{"compound": "GaN (wurtzite), Sc content 33.3% of cation sites", "system": "(0001) film at -1% biaxial strain, one quasi-random Ga32Sc16N48 cell", "method": "PBEsol", "remark": "not checked against measurements", "electromechanical coupling kt² [%]": 6.0}
{"compound": "GaN (wurtzite), Gd content 8.33% of cation sites", "system": "(0001) film at +3% biaxial strain, one quasi-random Ga44Gd4N48 cell", "method": "r2SCAN+rVV10", "remark": "not checked against measurements", "electromechanical coupling kt² [%]": 6.3}
{"compound": "wurtzite Al0.67Sc0.33N with La on 16.7% of the cation sites", "system": "(0001) film at +2% biaxial strain, one quasi-random Al24Sc16La8N48 cell", "method": "r2SCAN+rVV10", "remark": "this method missed its lab check", "electromechanical coupling kt² [%]": 17.7}
{"compound": "wurtzite Al0.67Sc0.33N with 4.17% Zn and 4.17% Hf on the cation sublattice", "system": "stress-free, one quasi-random Al28Sc16Hf2Zn2N48 cell", "method": "LDA", "remark": "the same calculation in r2SCAN+rVV10 missed its lab check", "electromechanical coupling kt² [%]": 31.5}
{"compound": "ZnO (wurtzite), Ca content 25% of cation sites", "system": "(0001) film at -3% biaxial strain, one quasi-random Zn36Ca12O48 cell", "method": "r2SCAN+rVV10", "remark": "not checked against measurements", "electromechanical coupling kt² [%]": 9.7}
{"compound": "wurtzite GaN with Ca on 16.7% of the cation sites and Hf on 16.7% of the cation sites", "system": "(0001) film at 0% biaxial strain, one quasi-random Ga32Ca8Hf8N48 cell", "method": "r²SCAN", "remark": "not checked against measurements", "electromechanical coupling kt² [%]": 5.9}
{"compound": "wurtzite AlN with Mg on 4.17% of the cation sites and O on 4.17% of the anion sites", "system": "stress-free, one quasi-random Al46Mg2N46O2 cell", "method": "LDA", "remark": "the same calculation in r2SCAN+rVV10 missed its lab check", "electromechanical coupling kt² [%]": 8.7}
{"compound": "wurtzite ZnO with Be on 25% of the cation sites", "system": "(0001) film at -1% biaxial strain, one quasi-random Zn36Be12O48 cell", "method": "LDA", "remark": "not checked against measurements", "electromechanical coupling kt² [%]": 4.0}
{"compound": "Al0.67Sc0.33N (wurtzite), Ga content 16.7% of cation sites", "system": "(0001) film at +1% biaxial strain, one quasi-random Al24Sc16Ga8N48 cell", "method": "r²SCAN", "remark": "the same calculation in r2SCAN+rVV10 missed its lab check", "electromechanical coupling kt² [%]": 21.8}
{"compound": "wurtzite GaN with Mg on 6.25% of the cation sites and compensating vacancies on 2.08% of the N sites", "system": "stress-free, one quasi-random Ga45Mg3N47 cell", "method": "r2SCAN+rVV10", "remark": "not checked against measurements", "electromechanical coupling kt² [%]": 2.1}
{"compound": "GaN (wurtzite), Sc content 50% of cation sites", "system": "(0001) film at +2% biaxial strain, one quasi-random Ga24Sc24N48 cell", "method": "r2SCAN+rVV10", "remark": "not checked against measurements", "electromechanical coupling kt² [%]": 39.6}
{"compound": "wurtzite GaN with B on 2.08% of the cation sites", "system": "stress-free, one quasi-random Ga47BN48 cell", "method": "LDA", "remark": "not checked against measurements", "electromechanical coupling kt² [%]": 1.6}
{"compound": "wurtzite AlN with In on 25% of the cation sites", "system": "stress-free, one quasi-random Al36In12N48 cell", "method": "r²SCAN", "remark": "the same calculation in r2SCAN+rVV10 missed its lab check", "electromechanical coupling kt² [%]": 5.2}
{"compound": "wurtzite AlN with Ca on 8.33% of the cation sites and Hf on 8.33% of the cation sites", "system": "stress-free, one quasi-random Al40Ca4Hf4N48 cell", "method": "r2SCAN+rVV10", "remark": "this method missed its lab check", "electromechanical coupling kt² [%]": 9.6}
{"compound": "wurtzite GaN with In on 33.3% of the cation sites", "system": "(0001) film at +2% biaxial strain, one quasi-random Ga32In16N48 cell", "method": "r²SCAN", "remark": "not checked against measurements", "electromechanical coupling kt² [%]": 4.4}
{"compound": "AlN (wurtzite), Lu content 25% of cation sites", "system": "stress-free, one quasi-random Al36Lu12N48 cell", "method": "LDA", "remark": "the same calculation in r2SCAN+rVV10 missed its lab check", "electromechanical coupling kt² [%]": 15.3}